| Crystal | System | Method | Remark | Result |
|---|---|---|---|---|
| Pca2_1 Hf0.5Zr0.5O2 (001) slab in vacuum (6 cation layers) | polar axis c, Hf and Zr in alternate planes, 1×2 cell, with 2 × (OH⁻ added on the positive face and H⁺ added on the negative face), doped with 1 La for Hf and 1 interstitial H per 53 Å² cell, dopants in the outermost cation layer at the polarization's negative face | PBEsol on r2SCAN+rVV10 geometries | not checked against measurements | solution energy relative to hexagonal La2O3, H2O and monoclinic HfO2 -2.033 eV per La |
| free-standing HfO2 slab (parent phase: tetragonal P42/nmc, orientation: (101), cation layers: 6) | indices referred to a 3.6 × 3.6 × 5.2 Å cell, clean surfaces, 2 La substituting for Hf and 1 O vacancy per 45 Å² surface cell, dopants in the second cation layer from the surface | PBEsol on r2SCAN+rVV10 geometries | not checked against measurements; the doped film is only metastable | solution energy (hexagonal La2O3 consumed, monoclinic HfO2 formed) -0.423 eV per La; ΔE_vac(doped) − ΔE_vac(undoped) with ΔE_vac taken as dopant-side face minus far face -1.26 eV |